Computed values

| Formula | Symmetry | Case | Functional | Remark | Result |
|---|---|---|---|---|---|
| a-SiO$_2$ functionalized with OH at 4.1 groups/nm² | - | C atom (in a molecule with no bond to the surface; bonded to 3 H and Si; one of 6 alike) of intact adsorbed SiMe3(NHSiMe3), adsorption density 0.69 nm⁻² | HSE06 ΔSCF on r2SCAN+rVV10 geometries | not checked against measurements; one small patch, and a learned potential made the glass; the surface is metastable, as it has a lower form | core-level C 1s binding-energy shift (relative to C bonded to 3 H and Si in gaseous SiMe3(NHSiMe3)) -0.23 eV |
| bare anatase TiO2(101) | - | C atom (bonded to 2 H and 2 C; one of 2 alike) of intact adsorbed BuSH, coverage 0.86 per nm² | PBEsol ΔSCF on r2SCAN+rVV10 geometries | not checked against measurements | core-level C 1s binding-energy shift (relative to C bonded to 2 H and 2 C in gaseous BuSH, the lower in binding energy of 2 such) -0.54 eV |
| 4H-silicon carbide | P6$_3$mc, No. 186 | complex formed by Be on the Si site and the O interstitial, 4H polytype, charge -2, on the Si site with 4 C at 1.89 to 1.90 Å, atom: C with 1 O at 1.43 Å and 3 Si at 1.82 to 1.86 Å, 1.4 Å from the defect | PBEsol ΔSCF on r2SCAN geometries | such values missed their lab check | ΔE$_B$(C 1s) relative to the same site in the perfect lattice -0.31 eV; C 1s core-level binding energy shift relative to the average over C sites in the perfect crystal -0.34 eV |
| pristine NiSi(010) in the Pnma setting with b as the smallest lattice parameter | - | C atom (bonded to H and 2 C, and to Ni of the surface) of intact adsorbed Ru(EtCp)2, adsorption density 0.44 nm⁻² | RPBE ΔSCF on r2SCAN+rVV10 geometries | not checked against measurements; the thin slab distorts; the surface is metastable, as it has a lower form; partly dissociated, with a bond stretched by over 18% | ΔE$_B$(C 1s) after adding the work function Φ of the adsorbate-free surface, relative to C bound to H, 2 C and Ru in gaseous (EtCp)2Ru (1.43, 1.43 and 2.18 Å from its non-H neighbors) -1.12 eV |
| AlN(0001), with three F for every four top Al atoms | - | C atom (in C2H5; bonded to 3 H and C, and to Al of the surface) of reacted ZnEt2 (split into C2H5Zn (on F) and C2H5 (on Al)), coverage 1.00 per nm² | PBEsol ΔSCF on r2SCAN+rVV10 geometries | not checked against measurements; the slab has an unscreened polarization field; other products may be lower | core-level C 1s binding-energy shift relative to C bonded to 3 H and C in gaseous ZnEt2 0.44 eV |
| bare amorphous Al2O3 | - | C atom (in C2H5O; bonded to 2 H, O and C) of reacted EtOH (split into C2H5O (on Al) and H (on O)), coverage 0.90 per nm² | HSE06 ΔSCF on r2SCAN+rVV10 geometries | not checked against measurements; one small patch, and a learned potential made the glass; other products may be lower | C 1s BE shift vs. the C bonded to C, O and 2 H in ethanol vapour -0.57 eV |
| bare Rh(111) | - | C atom (in C5H7O2; bonded to O and 2 C, and to Rh of the surface; one of 2 alike) of the adsorbed product of the step Cu(acac)2 → Cu(acac)* + acac*, coverage 1.01 per nm² | r2SCAN ΔSCF on r2SCAN+rVV10 geometries | not checked against measurements; the product may have lower forms | XPS chemical shift of C 1s vs. C bonded to 4 H in CH$_4$(g) (adsorbate-free surface work function added) -0.75 eV; C 1s binding-energy shift excluding final-state relaxation, with the pre-adsorption surface work function added (reference: C bonded to 4 H in gas-phase CH$_4$) 3.66 eV; final-state (FS) term of the C 1s CLS (ref. C bound to 4 H in CH$_4$ gas, adsorbate-free surface WF added) -4.41 eV |
| bare Ge(100) slab with p(2×2) dimer buckling | - | C atom (bonded to H, N and C; C-N 1.34 Å, C-C 1.41 Å) of intact adsorbed pyrrole, adsorption density 0.78 nm⁻² | PBEsol ΔSCF on r2SCAN+rVV10 geometries | not checked against measurements; less sure, as electrons probably drifted into a level that the hole pulls down | core-level C 1s binding-energy shift (relative to C bonded to H, N and C in gaseous pyrrole) -0.53 eV |